formula  space group  case  theory  remark  result
Zr substituting for one Pd atom at a depth of 3.9 Å in Pd(100)  -  -  r²SCAN+rVV10 on rescaled rev-vdW-DF2 geometries  the same calculation in rev-vdW-DF2 missed its lab check on pure metals  substitution energy (Zr taken from solid Zr, Pd returned to solid Pd) -4.10 eV
gaseous TiEtCl  -  name: chloro(ethyl)titanium  binary-encounter-Bethe (BEB) theory on G0W0 levels//ωB97X-D3(BJ)  not checked against measurements  total electron-impact ionization cross section at 8 eV 0.0735 Å²; total electron-impact ionization cross section at 10 eV 0.494 Å²; total electron-impact ionization cross section at 12 eV 1.30 Å²; total electron-impact ionization cross section at 15 eV 3.24 Å²; total electron-impact ionization cross section at 20 eV 6.46 Å²; total electron-impact ionization cross section at 30 eV 10.7 Å²
monoclinic Ga₂O₃  -  Ir replacing Ga (IrGa), octahedral Ga site, neutral charge state, defect concentration 1 × 10²⁰ cm⁻³, lattice parameters b < c < a  PBEsol (partly with r²SCAN force constants) + T-matrix and Boltzmann transport  the same calculation in r2SCAN missed its lab check  lattice thermal conductivity at 300 K (along a) 11.6 W/(m K); lattice thermal conductivity at 300 K (along b) 19.2 W/(m K); lattice thermal conductivity at 300 K (perpendicular to a and b) 15.2 W/(m K)
a-InGaZnO (In:Ga:Zn = 2:1:1)  -  In atom (with a share of the trapped electrons; neighbours O at 2.06, 2.16 and 2.19 Å; nearest metal Ga at 2.66 Å; 1.88 Å from the defect) at an O vacancy holding one H (charge -1; as H on metal; the missing O was bonded to 1 In, 1 Ga and 1 Zn; nearest metals Ga at 1.5 Å, In at 1.9 Å, Zn at 2.4 Å, Ga at 3.4 Å and Ga at 3.6 Å)  r²SCAN ΔSCF  not checked against measurements; a learned potential made the glass; it may ionize in a larger cell; metals trap two of the electrons, and in HSE06 such forms are almost never as stable as charge +1; without the cell's charged background, about 0.2 eV higher per unit of positive charge  core-level In 3d binding-energy shift (relative to its element's mean in the defect-free film) -0.52 eV
hydroxylated monoclinic HfO₂(1̄11) surface (2.3 terminal OH/nm², 2.3 bridging OH/nm²)  -  O atom (in C6H15O3Ti; bonded to C and Ti) of the adsorbed product of the step O-Ti(OiPr)3* + H2O → O-Ti(OH)(OiPr)2* + iPrOH (earlier: Ti(OiPr)4 binds at O-H and loses OiPr as iPrOH), 0.76 nm⁻² coverage  r²SCAN ΔSCF on r²SCAN+rVV10 geometries  not checked against measurements; the product may have lower forms  core-level O 1s binding-energy shift (relative to O bonded to C and Ti in gaseous Ti(OiPr)4) -0.02 eV; initial-state part of the O 1s shift (relative to O bonded to C and Ti in gaseous Ti(OiPr)4) 0.93 eV; final-state (screening) part of the O 1s shift (relative to O bonded to C and Ti in gaseous Ti(OiPr)4) -0.95 eV
amorphous In-Ga-Zn oxide (In:Ga:Zn = 2:1:2)  -  Zn atom (bonded to 4 O and 1 H; to 4 O without the defect; 1.97 Å from the defect) at an O vacancy with one H 2.2 Å away (charge -1; as H on metal; the missing O was bonded to 3 In and 1 Ga; the metals nearest to the vacant site are Ga at 1.6 Å, In at 2.2 Å, In at 2.5 Å, In at 2.5 Å and Ga at 3.4 Å)  DFT-r2SCAN  not checked against measurements; a learned potential made the glass; it may ionize in a larger cell; metals trap two of the electrons, and in HSE06 such forms are almost never as stable as charge +1; without the cell's charged background, about 0.2 eV higher per unit of positive charge; with the core hole its sign may differ  initial-state Zn 1s binding-energy shift (relative to its element's mean in the defect-free film) 0.15 eV; initial-state Zn 1s binding-energy shift (relative to the same atom without the defect) 0.04 eV
NiAl (CsCl structure) Σ3 (111)[11̄0] STGB containing Ta substituted for Ni  -  boundary loaded with 1.76 solute atoms per nm²  DFT-r2SCAN  -  shortest Ta-Al distance 2.61 Å; shortest Ta-Ni distance 2.65 Å; Bader charge of the Ta solute -0.38 e; expansion normal to the boundary, relative to the clean one 0.10 Å
Rh(111)-supported Zn2 cluster  -  prior to any reaction with the substrate  DFT-PBEsol  the same calculation in r2SCAN+rVV10 missed its lab check  energy of the heaped or upright form less the flat-lying form 1.43 eV
Ge(001)-(2×1)-H surface  -  reaction SnH4(g) + H* → SnH3* + H2(g) (exchange with a surface group; the two bonds swap partners) at a surface Ge atom, in-plane supercell area 2.56 nm²  r²SCAN+rVV10  not checked against measurements  activation barrier (from the adsorbed state) 1.65 eV; transition-state energy (relative to the separated reactants) 1.41 eV; reverse barrier (from the adsorbed products) 2.08 eV; overall barrier (largest rise from any state to a later one, desorption included) 1.65 eV
InGaZnO₄ (amorphous)  -  reaction In-O + H2 → In-H + H-O of one molecule with one In-O bond, at a representative 2.26 Å In–O bond, with the attacked In coordinated by 6 O, and the leaving O by 2 Zn and 2 In at 90°, 99° and 132° to that bond  PBE0-D3(BJ) on r²SCAN+rVV10 geometries  a learned potential made the glass; reducing the cations instead may be far more favourable  computed gap of the cell at Γ (at the transition state) 3.44 eV; computed gap of the cell at Γ (in the product) 3.36 eV
bond scission in SiH₂I₂* giving SiH₂I* + I* on Si-terminated tetragonal WSi₂(112) after adsorption of an additional 14.5 Si atoms nm⁻²  -  slab cell with a surface area of 1.24 nm²  optB88-vdW//rev-vdW-DF2  the same calculation in rev-vdW-DF2 missed its lab check on clean surfaces' barriers; an adsorbed state may be short-lived; the barrier may be far too high, as the path may not begin at the reactant's lowest pose; the search may have missed a lower arrangement of the layer  reverse activation barrier from the separately adsorbed products 1.66 eV
the gas-phase ligand exchange RhF6 + GeH4 → RhHF5 + GeH3F  -  -  PBE0-D3(BJ)//ωB97X-D3(BJ)  not checked against measurements; a species has a lower, rearranged form  reaction enthalpy at 298 K -106.0 kJ/mol
GaN  P63mc  Ca on Ga's site at the perfect basal screw dislocation, Burgers vector 1/3⟨11-20⟩, line along ⟨11-20⟩, core structure: shuffle set, in the middle of a six-membered ring, one defect per 12.7 Å of line  HSE06 on r²SCAN geometries  the same calculation in r2SCAN missed its lab check in Si  binding energy to the dislocation (positive if they attract, Fermi level 0.16 eV above the valence band) 1.99 eV; binding energy to the dislocation (positive if they attract, Fermi level 2.98 eV above the valence band) 1.76 eV
(100) surface of Si₀.₅Ge₀.₅ with each dimer capped by OH at silicon and H at germanium, the groups alternating sides along the row  -  C atom (in C8H25HfN4; bonded to 3 H and N; C-N 1.46 Å; one of 2 alike) of reacted Hf(NMe2)4 (turned into C8H25HfN4 (with H from the slab, on O)), 0.82 nm⁻² coverage  PBEsol ΔSCF on r²SCAN+rVV10 geometries  its lab check passed, but had no case like this; one random arrangement of the alloy; other products may be lower  core-level C 1s binding energy (from the vacuum level of the adsorbate-free surface, calibrated to one measured line) 289.57 eV
a single Pt adatom on Al(110)  -  -  r²SCAN+rVV10  the adatom is metastable, as it's lower once it enters or rearranges the surface  energy change on exchange with a surface atom -0.333 eV
amorphous In-Ga oxide (In:Ga = 1:1)  -  O atom (bonded to 2 In and 1 Ga; 3.71 Å from the defect) at interstitial H (charge -1; as a hydroxyl; nearest metals Ga at 2.6 Å, In at 2.6 Å, In at 2.6 Å, Ga at 3.1 Å and In at 3.2 Å)  LAK on r²SCAN geometries  such values missed their lab check; a learned potential made the glass; it may ionize in a larger cell; metals trap two of the electrons, and in HSE06 such forms are almost never as stable as charge +1; includes a lasting rearrangement of the glass  quadrupole coupling C_Q of ¹⁷O 5.54 MHz